Calculated properties

According to DD-PBE0 on HSE06 geometries, a vacancy on the Hf sublattice paired with W incorporated on the Hf sublattice in ordered Hf0.5Zr0.5O2 (space group Pc) (polar orthorhombic phase, Hf and Zr in alternate (001) planes, charge -1, spin 1/2, about C1 symmetry, nucleus: W with 7 O at 1.74 to 2.30 Å, part of the defect, 3.67 Å from the atom with the most spin) (remark: transition-metal guests' couplings missed their lab check; this charge is never the stable one; the isotropic part lacks core polarization) has an anisotropic ¹⁸³W hyperfine coupling constant b (A∥ = a + 2b) of -0.05 MHz.